Computed values

We ran r²SCAN+rVV10 on a surface Hf atom (bonded to 4 F and 4 O; 2.2 Å below the adsorbate-free surface's top heavy atom) beside intact adsorbed dicobalt hexacarbonyl tert-butylacetylene on fluorinated m-HfO2(-111) slab with 18.3 F atoms per nm² of surface (at a coverage of 0.76/nm²) (remark: the surface is metastable, as it has a lower form; a bond of the surface opens) and found that its d_min(Hf–F) is 1.89 Å, its largest bonded Hf–F distance is 2.24 Å, its d_min(Hf–O) is 2.10 Å and its largest bonded Hf–O distance is 2.39 Å.